Computed values

MS-PBEl gives an As-for-P substitution in a sheet of AgP<sub>2</sub>F<sub>12</sub> (1 out of 6) (remark: doubtful: it includes the strain energy of another functional's geometry) a substitution energy of 2.78 eV. MACE-MPA-0 (machine-learned potential) gives chalcopyrite silver gallium ditelluride a bulk modulus of 37 GPa. In experiments on AgGaTe2 (I-42d), the bulk modulus is 35.7 GPa (chalcopyrite). HSE06 gives the NiTi<sub>2</sub>O<sub>5</sub>(001) surface in Cmcm, orthorhombic (film 14.8 angstroms in thickness) an electron affinity of 2.87 eV. BEEF-vdW predicts that the (11-20) surface of W2C in P-31m (5.2 Å film) has a work function of 4.21 eV. In experiments on W2C (phase not stated), the work function is 4.58 eV (thermionic emission). r2SCAN gives Fe substituting for In in chalcopyrite CuInS2 in I-42d (1 in 8) a substitution energy of 0.63 eV. PBEsol predicts that the Mo<sub>3</sub>Al<sub>8</sub>(100) surface in C2/m, monoclinic (film 9.0 angstroms in thickness) has a surface energy of 2.44 J/m2. PBEsol predicts that RuNi<sub>5</sub> in Pmmn, orthorhombic has a net magnetic moment of 0.43 μB/atom. DD-RSH-CAM gives a Cd-for-Ag substitution (3-fold site) in Ag<sub>2</sub>VAsO<sub>6</sub> in P-1, triclinic (1 out of 8) a calculated gap between filled and empty levels of 2.794 eV, a net spin moment of the cell of 1 μB and a largest spin moment on one atom of 0.795 μB. HSE06 predicts that the Ni<sub>8</sub>N(111) surface in Fm-3m, cubic (film 12.3 angstroms in thickness) (remark: doubtful: it includes the strain energy of another functional's geometry) has a surface energy of 0.87 J/m2. PET-OMat-S (machine-learned potential) predicts that the (11-20) surface of ZrNb2CrC4 in R3m (7.9 Å film) has a surface energy of 2.41 J/m2. PBEsol gives SrAgCrTe<sub>3</sub> in P2<sub>1</sub>/m, monoclinic (remark: without LO-TO splitting) a highest zone-center phonon frequency of 215 cm-1. HSE06 predicts that the Pt<sub>2</sub>Ag(100) surface in P2<sub>1</sub>/m, monoclinic (film 8.1 angstroms in thickness) has a calculated band gap of 0.00 eV. PBEsol gives the HoCuAs<sub>2</sub>(100) surface in P4/nmm, tetragonal (film 3.9 angstroms in thickness) a mean distance to the nearest neighbour of 2.529 Å, a distance between the film's outermost nuclei of 3.416 Å and a shortest distance between two atoms of 2.372 Å. optB88-vdW predicts that Ba<sub>2</sub>Au<sub>5</sub>As<sub>3</sub> in C222, orthorhombic has a density of states within about 0.4 eV of the Fermi level of 0.315 states/eV per atom. r²SCAN+rVV10 gives Ta<sub>6</sub>InSn in Pm-3, cubic (remark: doubtful: it includes the strain energy of another functional's geometry) a formation energy of -0.01 eV/atom. PBEsol+D3(BJ) gives the K<sub>2</sub>SCl<sub>4</sub>Br<sub>2</sub>(101) surface in I4/m, tetragonal (film 17.0 angstroms in thickness) an electron affinity of 4.24 eV. HSE06 gives the (10-10) surface of Ti3Pd3Ge2Si in P-62m (5.7 Å film) a work function of 3.66 eV. PBEsol gives a Ce-for-Ca substitution in calcium difluoride in Pnma, orthorhombic (1 out of 8) a substitution energy of 2.72 eV. r2SCAN gives Ba<sub>2</sub>ThCu<sub>2</sub>Se<sub>5</sub> in C2/m, monoclinic a volume of 26.9 Å³/atom. r2SCAN predicts that the (001) surface of Ni3Si4 in C2/m (4.5 Å film) has a surface energy of 1.68 J/m2. PBEsol gives the Na<sub>2</sub>Li<sub>2</sub>IrO<sub>4</sub>(001) surface in C2/m, monoclinic (film 18.0 angstroms in thickness) a largest spin moment on one atom of 0.522 μB. PBEsol predicts that the MoRh<sub>2</sub>(100) surface in Pnma, orthorhombic (film 9.4 angstroms in thickness) has a work function of 4.79 eV. HSE12s predicts that Ce<sub>2</sub>CuPtIn in Pmc2<sub>1</sub>, orthorhombic has a calculated band gap of 0.00 eV. LDA gives a neutral Fe-on-Mo antisite in MoFe4 in I4/m (25-atom cell, Mo-rich) (remark: doubtful: it includes the strain energy of another functional's geometry) a formation energy of -0.16 eV. r2SCAN predicts that a neutral S vacancy defect (site 2 of 4) in a sheet of Hf<sub>3</sub>PtS<sub>8</sub> (36 atoms/cell) has an electron affinity of 4.96 eV. HLE16 predicts that BaTiAs2O8 in C2/m has a calculated widest gap near the Fermi level of 2.286 eV and a calculated gap between filled and empty levels of 2.286 eV. r2SCAN gives a neutral Fe-on-Pd antisite in Fe<sub>2</sub>Pd in Fd-3m, cubic (Pd-rich case, periodic cell with 24 atoms) a formation energy of 0.92 eV. vdW-DF2 predicts that V<sub>6</sub>NiP in P3, trigonal has a density of states within about 0.4 eV of the Fermi level of 1.144 states/eV per atom. HSE06 predicts that the ScIn<sub>4</sub>N<sub>5</sub>(100) surface in I4/m, tetragonal (film 10.9 angstroms in thickness) has an ionization energy of 4.64 eV. r²SCAN+D3(BJ)-ATM predicts that La4Se3S in Pm-3m has a density of states within about 0.4 eV of the Fermi level of 0.530 states/eV per atom and an energy of mixing from LaS and LaSe in the Fm-3m structure of 14.26 meV/atom. r2SCAN predicts that the Rb<sub>2</sub>LiCrI<sub>6</sub>(10-10) surface in P-3m1, trigonal (film 13.6 angstroms in thickness) has a net magnetic moment of 0.30 μB/atom. HSE06 gives a neutral Sc vacancy (3-fold site) in Sc5Ir3 in P63/mcm (32-atom cell) a density of states within about 0.4 eV of the Fermi level of 0.559 states/eV per atom.